{"compound": "uncovered W(110) surface", "system": "reaction Ni(CO)4 → Ni(CO)3* + CO* (dissociative adsorption), A = 1.13 nm² per surface cell", "method": "r2SCAN+rVV10", "Bader charge of the reacting Ni atom at the transition state [e]": 0.36, "Bader charge of the reacting C atom at the transition state [e]": 0.29}